Simulation summary

DFT (PBEsol) gives Ag4TiS4 in I-42m, tetragonal a mass density of 5.345 g/cm^3, an avg. NN distance r_NN of 2.400 Å, a lattice parameter along the a axis of 5.905 Å, a cell parameter along the c axis of 10.83 Å and a mean distance d_avg of the 4 nearest atoms from the Ag site of 2.507 Å. DFT (PBE) gives MnFeNi6 in P4/mmm, tetragonal (+1.2% biaxial strain in the (110) plane) an out-of-plane strain normal to (110) of -0.702 %. HSE06@PBE gives ordered Mg0.375Zn0.625O in Pm, monoclinic (-1% uniaxial strain along [001]) a calculated bandgap energy of 3.43 eV. HSEsol predicts that KBiTi2O6 in Fm-3m, cubic (on the lattice of KBiHf2O6) has a calculated bandgap energy of 2.16 eV. Experiment gives unstrained K0.5Bi0.5TiO3 (alloy, P4mm) an optical gap of 3.01 eV (ceramic, direct-gap Tauc plot, UV-visible Tauc plot). GFN1-xTB (tight binding) gives GeSi5 in I-4m2, tetragonal (-1.5% biaxial strain in the (110) plane) a ΔE vs. the undeformed cell of 4.152 meV atom⁻¹ and an average of the two in-plane principal stresses (tension taken as positive) of -2.013 GPa. DFT (PBE) gives pyrochlore Sb2Pb2O7 (+2% uniaxial strain along [110]) (remark: doubtful: the cells may differ in a second way, such as a distortion that only some of them made, so their differences needn't come from the stated change) a DOS near E_F (about ±0.4 eV) of 0.214 states/eV per atom. PET-OMAD-S (machine-learned potential) gives HgZn4As3 in P4/mmm a ΔE_f of 0.01 eV atom⁻¹. DFT (PBEsol) gives WO3 in Pm-3m, cubic (-4.5% uniaxial strain along [001]) a calculated smallest valence-to-conduction band gap at the same k-point of 1.565 eV. In the lab, unstrained WO3 (P21/c) shows a smallest direct gap of 3.5 eV (direct optical gap, photoelectrochemical).